| crystal | space group | case | functional | remark | result |
|---|---|---|---|---|---|
| W$_7$MoSe$_{16}$ | P$\bar{6}$m2 | Fe-for-W substitution (FeW), site 3k at 0.83 0.17 0.5 | r2SCAN+rVV10 with HSE06 band edges | - | unpaired electrons (charge +1) 1; unpaired electrons (charge 0) 2; unpaired electrons (charge -1) 3; unpaired electrons (charge -2) 4 |
| double perovskite barium magnesium tungstate | - | H interstitial defect (H$_\text{i}$) | r2SCAN with HSE06 band edges | further charges may be stable | unpaired electrons (charge +1) 0.00; unpaired electrons (charge 0) 1 |
| PdSe (palladium monoselenide) | P4$_2$/mbc | P-for-Se substitution (PSe), site 8g at 0.4 0.9 0.25 | r2SCAN with HSE06 band edges | further charges may be stable | unpaired electrons (charge 0) 1; unpaired electrons (charge -1) 0.00 |
| Ba2(BO3)Br | P-3m1 | interstitial O | r2SCAN with HSE06 band edges | further charges may be stable | unpaired electrons (charge 0) 0.00; unpaired electrons (charge -1) 1; unpaired electrons (charge -2) 0.00 |
| Mg$_2$CdSeS$_2$ | Cmc2$_1$ | vacant Cd site (VCd) | r2SCAN+rVV10 with HSE06 band edges | - | unpaired electrons (charge +2) 0.00; unpaired electrons (charge 0) 0.00; unpaired electrons (charge -1) 1; unpaired electrons (charge -2) 0.00 |
| CdBeTe$_2$ | I$\bar{4}$2d | Li-for-Be substitution (LiBe) | r2SCAN+rVV10 with HSE06 band edges | - | unpaired electrons (charge 0) 1; unpaired electrons (charge -1) 0.00 |
| monoclinic scandium(III) oxide | - | Hf-for-Sc substitution (HfSc), site 4i at 0.14 0 0.49 | r2SCAN with HSE06 band edges | further charges may be stable | unpaired electrons (charge +1) 0.00; unpaired electrons (charge 0) 1 |
| Mg2SiO4 | P-3m1 | Mg vacancy, site 3f at 0.5 0 0.5 | r2SCAN with HSE06 band edges | - | unpaired electrons (charge -1) 1; unpaired electrons (charge -2) 0.00 |